Computed values

| Crystal | Space group | Theory | Result | experiment |
|---|---|---|---|---|
| Pd₃NiSiGe₃ | Pm | PBEsol | density ρ 8.723 g/cm3; mean nearest-neighbour distance 2.417 angstrom; cell parameter along the c axis 12.15 angstrom; β (conventional cell) 90.03 °; mean bond length at the Pd site for 10-fold coordination 2.685 angstrom; mean bond length at the Ni site for 10-fold coordination 2.614 angstrom | - |
| K4AgAuAs2 | C2/m | PBEsol | density ρ 4.403 g/cm3; mean nearest-neighbour distance 2.935 angstrom; lattice parameter a 7.709 angstrom; lattice constant b 9.929 angstrom; cell parameter along the c axis 6.022 angstrom; β (conventional cell) 90.46 ° | - |
| Mg2ZnCd3O6 | Cm | PBEsol | density ρ 5.452 g/cm3; mean nearest-neighbour distance 2.026 angstrom; lattice parameter a 5.963 angstrom; lattice constant b 10.31 angstrom; cell parameter along the c axis 5.422 angstrom; β (conventional cell) 90.12 ° | - |
| TaZr₂HfS₈ | P3m1 | PBE+D3(BJ) | density ρ 5.304 g/cm3; mean nearest-neighbour distance 2.528 angstrom; lattice parameter a 3.547 angstrom; cell parameter along the c axis 45.88 angstrom; mean bond length at the Hf site for 6-fold coordination 2.525 angstrom; mean bond length at the Ta site for 6-fold coordination 2.508 angstrom | - |
| InGaPSb | Cm | PBEsol | density ρ 5.204 g/cm3; mean nearest-neighbour distance 2.494 angstrom; lattice parameter a 15.73 angstrom; lattice constant b 4.212 angstrom; cell parameter along the c axis 7.322 angstrom; β (conventional cell) 117.5 ° | - |
| Y₃Na₃Se₂S₄ | P1̄ | r²SCAN | density ρ 3.640 g/cm3; mean nearest-neighbour distance 2.799 angstrom; lattice parameter a 6.974 angstrom; lattice constant b 6.976 angstrom; cell parameter along the c axis 7.118 angstrom; mean bond length at the S site for 6-fold coordination 2.856 angstrom | - |
| SnGeBi₂Sb₂Te₈ | C2/m | r²SCAN | density ρ 7.002 g/cm3; mean nearest-neighbour distance 2.992 angstrom; lattice parameter a 26.78 angstrom; lattice constant b 4.315 angstrom; cell parameter along the c axis 7.735 angstrom; β (conventional cell) 96.12 ° | - |
| Cd2Zn2Te3Se | Fmm2 | PBE | density ρ 5.451 g/cm3; mean nearest-neighbour distance 2.633 angstrom; lattice parameter a 8.846 angstrom; lattice constant b 8.888 angstrom; cell parameter along the c axis 12.67 angstrom; mean bond length at the Te site for 4-fold coordination 2.766 angstrom | - |
| ZrTi₂HfS₈ | P2/m | PBE+D3(BJ) | density ρ 4.327 g/cm3; mean nearest-neighbour distance 2.451 angstrom; lattice parameter a 6.060 angstrom; lattice constant b 3.500 angstrom; cell parameter along the c axis 11.25 angstrom; β (conventional cell) 90.19 ° | - |
| beta-quartz germanium dioxide | - | LDA | density ρ 3.597 g/cm3; mean nearest-neighbour distance 1.725 angstrom; lattice parameter a 5.337 angstrom; cell parameter along the c axis 5.876 angstrom; mean bond length at the Ge site for 4-fold coordination 1.725 angstrom | GeO2 (phase not stated): density = 4.25 g/cm³ |
| Al₂ScYN₄ | I4̄m2 | LDA | density ρ 4.762 g/cm3; mean nearest-neighbour distance 2.024 angstrom; lattice parameter a 4.503 angstrom; cell parameter along the c axis 8.387 angstrom; mean bond length at the Sc site for 6-fold coordination 2.240 angstrom; mean bond length at the Al site for 6-fold coordination 2.156 angstrom | - |
| YScAl2O6 | R32 | PBE | density ρ 4.691 g/cm3; mean nearest-neighbour distance 1.949 angstrom; lattice parameter a 5.237 angstrom; cell parameter along the c axis 12.69 angstrom; mean bond length at the Y site for 3-fold coordination 2.198 angstrom; mean bond length at the Sc site for 3-fold coordination 2.084 angstrom | - |
| calcite-type zinc carbonate | - | PBEsol | density ρ 4.455 g/cm3; mean nearest-neighbour distance 1.456 angstrom; lattice parameter a 4.665 angstrom; cell parameter along the c axis 14.88 angstrom; mean bond length at the Zn site for 6-fold coordination 2.105 angstrom | density = 4.4 g/cm³ (298 K), a = 4.653 Å (smithsonite) |
| lanthanum niobate | P2/c | r²SCAN | density ρ 5.949 g/cm3; mean nearest-neighbour distance 1.995 angstrom; lattice parameter a 5.296 angstrom; lattice constant b 5.705 angstrom; cell parameter along the c axis 5.494 angstrom; β (conventional cell) 95.77 ° | LaNbO4 (monoclinic, C2/c): density = 5.906 g/cm³ (powder, X-ray density, XRD unit cell) |
| Ti2ZrNbGe2Si6 | C222 | PBEsol | density ρ 5.492 g/cm3; mean nearest-neighbour distance 2.581 angstrom; lattice parameter a 4.898 angstrom; lattice constant b 8.697 angstrom; cell parameter along the c axis 8.426 angstrom; mean bond length at the Nb site for 10-fold coordination 2.713 angstrom | - |
| bismuth monobromide | C2/m | r2SCAN+D3(BJ) | density ρ 6.843 g/cm3; mean nearest-neighbour distance 2.940 angstrom; lattice parameter a 13.72 angstrom; lattice constant b 4.238 angstrom; cell parameter along the c axis 10.21 angstrom; β (conventional cell) 109.2 ° | - |
| Ti₂SeS₂Te | P3m1 | PBE+D3(BJ) | density ρ 4.866 g/cm3; mean nearest-neighbour distance 2.502 angstrom; lattice parameter a 3.413 angstrom; cell parameter along the c axis 12.39 angstrom; mean bond length at the Se site for 3-fold coordination 2.586 angstrom; mean bond length at the S site for 3-fold coordination 2.405 angstrom | - |
| AlGaInScS₆ | R3 | PBE | density ρ 3.713 g/cm3; mean nearest-neighbour distance 2.468 angstrom; lattice parameter a 6.374 angstrom; cell parameter along the c axis 17.11 angstrom; mean bond length at the In site for 6-fold coordination 2.663 angstrom; mean bond length at the Sc site for 6-fold coordination 2.571 angstrom | - |
| Zn8S4Se3Te | Pm | PBE | density ρ 4.685 g/cm3; mean nearest-neighbour distance 2.404 angstrom; lattice parameter a 6.911 angstrom; lattice constant b 3.994 angstrom; cell parameter along the c axis 13.25 angstrom; β (conventional cell) 100.1 ° | - |
| Pb₄TeSSe₂ | I4/mmm | r²SCAN | density ρ 7.865 g/cm3; mean nearest-neighbour distance 3.037 angstrom; lattice parameter a 6.245 angstrom; cell parameter along the c axis 12.41 angstrom; mean bond length at the S site for 6-fold coordination 3.055 angstrom; mean bond length at the Te site for 6-fold coordination 3.177 angstrom | - |
| GaIn₃Se₃S₃ | P1 | PBE | density ρ 5.210 g/cm3; mean nearest-neighbour distance 2.535 angstrom; lattice parameter a 6.692 angstrom; lattice constant b 6.742 angstrom; cell parameter along the c axis 7.095 angstrom; mean bond length at the S site for 4-fold coordination 2.669 angstrom | - |
| Sb₄As₂PNF₂ | Cm | PBE | density ρ 5.051 g/cm3; mean nearest-neighbour distance 2.210 angstrom; lattice parameter a 11.33 angstrom; lattice constant b 3.835 angstrom; cell parameter along the c axis 11.97 angstrom; β (conventional cell) 114.4 ° | - |
| Cd₅ZnO₆ | P31m | PBEsol | density ρ 6.479 g/cm3; mean nearest-neighbour distance 2.099 angstrom; lattice parameter a 6.166 angstrom; cell parameter along the c axis 5.632 angstrom; mean bond length at the Cd site for 4-fold coordination 2.198 angstrom | - |
| Sc2YAlSi4O14 | C2 | r²SCAN | density ρ 3.605 g/cm3; mean nearest-neighbour distance 1.703 angstrom; lattice parameter a 10.12 angstrom; lattice constant b 8.415 angstrom; cell parameter along the c axis 6.541 angstrom; β (conventional cell) 116.3 ° | - |
| Mo₂Ti₃Hf₃N₄ | C2 | r²SCAN | density ρ 9.397 g/cm3; mean nearest-neighbour distance 2.077 angstrom; lattice parameter a 6.018 angstrom; lattice constant b 8.974 angstrom; cell parameter along the c axis 6.072 angstrom; β (conventional cell) 92.41 ° | - |
| Nb₄Li₃NaO₁₂ | R3 | PBE | density ρ 4.234 g/cm3; mean nearest-neighbour distance 1.959 angstrom; lattice parameter a 5.283 angstrom; cell parameter along the c axis 29.56 angstrom; mean bond length at the Li site for 6-fold coordination 2.254 angstrom; mean bond length at the Na site for 6-fold coordination 2.372 angstrom | - |
| Ga₄PN₃ | P4̄3m | PBE | density ρ 5.284 g/cm3; mean nearest-neighbour distance 2.057 angstrom; lattice parameter a 4.800 angstrom; mean bond length at the N site for 4-fold coordination 2.031 angstrom; mean bond length at the P site for 4-fold coordination 2.238 angstrom | - |
| Bi₄Sb₄Te₃Se₃ | Cm | PBE | density ρ 7.061 g/cm3; mean nearest-neighbour distance 2.971 angstrom; lattice parameter a 28.10 angstrom; lattice constant b 4.343 angstrom; cell parameter along the c axis 7.520 angstrom; β (conventional cell) 95.26 ° | - |
| Zn₂RbCsBr₆ | P6̄m2 | PBEsol | density ρ 4.562 g/cm3; mean nearest-neighbour distance 2.826 angstrom; lattice parameter a 7.422 angstrom; cell parameter along the c axis 6.322 angstrom; mean bond length at the Cs site for 12-fold coordination 3.786 angstrom; mean bond length at the Rb site for 12-fold coordination 3.785 angstrom | - |
| TiHf | C2/m | PBE | density ρ 9.418 g/cm3; mean nearest-neighbour distance 2.975 angstrom; lattice parameter a 11.04 angstrom; lattice constant b 3.101 angstrom; cell parameter along the c axis 5.286 angstrom; β (conventional cell) 118.1 ° | - |
| SnPbCs₂I₃Cl₃ | Pmmm | PBE | density ρ 4.044 g/cm3; mean nearest-neighbour distance 3.169 angstrom; lattice parameter a 5.637 angstrom; lattice constant b 6.155 angstrom; cell parameter along the c axis 12.77 angstrom; mean bond length at the Cl site for 2-fold coordination 2.905 angstrom | - |
| Sn₃HfSe₃S₅ | Cm | PBE+D3(BJ) | density ρ 5.480 g/cm3; mean nearest-neighbour distance 2.596 angstrom; lattice parameter a 12.89 angstrom; lattice constant b 7.445 angstrom; cell parameter along the c axis 5.883 angstrom; β (conventional cell) 90.44 ° | - |